Computed values

We ran r2SCAN ΔSCF on an O atom (neighbours Ga at 1.83 Å (which has 4 O), Ga at 1.86 Å (4 O), In at 2.17 Å (5 O); 2.64 Å from the defect) at an O vacancy (charge 0; the missing O was bonded to 2 In and 2 Ga; nearest metals Ga at 1.5 Å, In at 1.8 Å, In at 2.2 Å, Ga at 2.5 Å and Ga at 3.7 Å) in amorphous In-Ga oxide (In:Ga = 1:2) (remark: not checked against measurements; a learned potential made the glass) and found that its ΔEB(O 1s) with respect to the pristine-film O average is 0.84 eV.
When an O atom (in CH3O; bonded to C, and to Ti of the surface) of the adsorbed product of the step MeOH → OMe* + H* (MeOH dissociates at a bond to H) on bare TiN(100) surface (surface concentration Γ = 0.86 nm⁻²) is calculated with r2SCAN ΔSCF on r2SCAN+rVV10 geometries (remark: not checked against measurements; the program warned about the relaxation's electronic state; the product may have lower forms), the core-level O 1s binding-energy shift (relative to O bonded to H and C in gaseous MeOH, after adding the adsorbate-free surface's work function) is -5.20 eV, the initial-state part of the O 1s shift (relative to O bonded to H and C in gaseous MeOH, after adding the adsorbate-free surface's work function) is -1.16 eV and the final-state (screening) part of the O 1s shift (relative to O bonded to H and C in gaseous MeOH, after adding the adsorbate-free surface's work function) is -4.04 eV.
When an O atom (bonded to 3 Al at 1.79 to 1.90 Å; 3.4 Å from the defect's centre; 3.8 Å into the amorphous Al2O3 from the other interface) at an O vacancy (charge +2; 4.4 Å into the amorphous Al2O3 from the interface) in a stack of amorphous Al2O3 on amorphous SiO2 is calculated with PBEsol ΔSCF on HSE06 geometries (remark: atoms' shifts narrowly missed their lab check; one small model of the interface; includes a wider rearrangement of the stack), the O 1s binding energy shift relative to the average inside the defect-free amorphous Al2O3 is 1.10 eV, the initial-state term of the O 1s XPS chemical shift, measured from the mean peak position within the amorphous Al2O3 layer of the model without the defect is 1.19 eV and the total minus initial-state O 1s BE shift, both measured from the mean line inside the amorphous Al2O3 with the defect absent is -0.09 eV.
When an O atom (neighbours Ga at 1.85 Å (which has 4 O), Ga at 1.89 Å (4 O), Ga at 2.07 Å (5 O); 2.68 Å from the defect) at interstitial H (charge -1; as H on metal; nearest metals Ga at 1.6 Å, Ga at 2.3 Å, Ga at 3.0 Å, Ga at 3.1 Å and Ga at 3.2 Å) in amorphous Ga2O3 is calculated with LAK ΔSCF on r2SCAN geometries (remark: not checked against measurements; a learned potential made the glass; usually not the lowest form at this charge; without the cell's charged background, about 0.2 eV higher per unit of positive charge), the ΔEB(O 1s) with respect to the pristine-film O average is -0.28 eV.
When an O atom (bonded to 2 Al at 1.78 to 1.94 Å, 1 Zn at 1.99 Å and 1 Ga at 2.29 Å; 0.5 Å into the amorphous Al2O3 from the interface) in a stack of Al2O3 on InGa3Zn2O8 (both amorphous) is calculated with r2SCAN ΔSCF on HSE06 geometries (remark: atoms' shifts narrowly missed their lab check; one small model of the interface), the core-level shift (CLS) of O 1s from its mean binding energy at interior sites of the amorphous Al2O3 is 0.07 eV.
When an O atom (bonded to 1 Al at 1.77 Å and 2 In at 2.07 to 2.15 Å; 2.5 Å from the defect's centre; 2.0 Å into the amorphous In3GaZn2O8 from the interface) at an O vacancy with added S (charge +4; 1.3 Å into the amorphous In3GaZn2O8 from the interface) in a stack of amorphous Al2O3 on amorphous In3GaZn2O8 is calculated with PBEsol ΔSCF on HSE06 geometries (remark: atoms' shifts narrowly missed their lab check; one small model of the interface; includes a wider rearrangement of the stack; atoms move off their sites; the passivant doesn't stay bonded at the defect), the XPS binding-energy shift of O 1s from the same atom's defect-free value is 1.35 eV, the initial-state component of the O 1s CLS vs. the same atom in the defect-free cell is 1.73 eV and the final-state (screening) contribution to the O 1s binding energy shift relative to the same atom in the defect-free structure is -0.38 eV.
We ran PBEsol ΔSCF on HSE06 geometries on an O atom (bonded to 2 Si at 1.61 to 1.68 Å with an angle of 134°; 3.3 Å from the defect's centre; 0.8 Å into the amorphous SiO2 from the interface) at a Si dangling bond (backed by three Si) (charge -1; 0.5 Å into the Si0.75Ge0.25 from the interface) in a stack of SiO2/strained-Si0.75Ge0.25(001) (in-plane lattice constant of Si) (remark: atoms' shifts narrowly missed their lab check; one small model of the interface; the alloy is an ordered stand-in) and found that its O 1s binding energy shift relative to the average inside the defect-free amorphous SiO2 is -1.58 eV, its initial-state term of the O 1s XPS chemical shift, measured from the mean peak position within the amorphous SiO2 layer of the model without the defect is -0.55 eV and its total minus initial-state O 1s BE shift, both measured from the mean line inside the amorphous SiO2 with the defect absent is -1.03 eV.
We ran HSE06 ΔSCF on r2SCAN geometries on an O atom (of a hydroxyl; neighbours Ga at 1.92 Å (which has 5 O), Ga at 1.95 Å (4 O); H at 0.989 Å; 0.99 Å from the defect) at interstitial H (charge +1; as a hydroxyl; nearest metals Ga at 2.4 Å, Ga at 2.4 Å, Ga at 2.4 Å, Ga at 2.5 Å and Ga at 2.9 Å) in amorphous gallium-zinc oxide (5:1 Ga:Zn) (remark: a learned potential made the glass; without the cell's charged background, about 0.2 eV higher per unit of positive charge) and found that its ΔEB(O 1s) with respect to the pristine-film O average is 1.66 eV.